Simulation summary

Cs2FeCl5 in P4/mmm, transition: Néel by r2SCAN+U+rVV10 fit to orders, mean field -> T_N^MF (total-energy mapping) 380 K